First-principles data

Compound	System	Theory	Remark	log10 of the site-normalized net reaction rate in s⁻¹ at 250 °C, with competing channels neglected	log10 of the site-normalized net reaction rate in s⁻¹ at 400 °C, with competing channels neglected	log10 of the site-normalized net reaction rate in s⁻¹ at 550 °C, with competing channels neglected
a-Si₃N₄ with 4.3 NH₂/nm² and 4.3 NH/nm²	reaction N-H* + MoCl5 → N-MoCl4* + HCl at a full inhibitor layer of 1,2-ethanedithiol (bound by ethanedithiol + NH2* → C2H5S2* + NH3; 3.4 per nm²), less one molecule per cell,, in-plane cell area 1.16 nm², pressure of the gas 10 Pa	transition-state theory on HSE06-D3(BJ)//r²SCAN+rVV10	not checked against measurements; an unconfirmed saddle; its edge-sharing tetrahedra may be unusually reactive; one patch of a glass that a learned potential made; the reference layer relaxed to a lower form; the separated products may be too high; the slab has a lower form; with estimated vibrations	-1.8	-1.7	-1.7
amorphous SiO2 with 4.1 OH per nm²	reaction [CHO2]* + MoO2Cl2 → Cl* + [CHO2]MoO2Cl at a full inhibitor layer of HCOOH (bound by HCOOH + OH* → CHO2* + H2O; 4.1 per nm²), less one molecule per cell,, 1.45 nm² cell, gas at 10 Pa	transition-state theory on HSE06-D3(BJ)//r²SCAN+rVV10	not checked against measurements; one patch of a glass that a learned potential made; the slab has a lower form; with estimated vibrations	-8.2	-6.5	-5.5